First-principles data

wurtzite cadmium selenide (P63mc) / DFT (PBE) / bulk modulus 45 GPa; vs experiment: bulk modulus = 53 GPa
YIn2GaO6 (R3) / DFT (PBE) / bulk modulus 147 GPa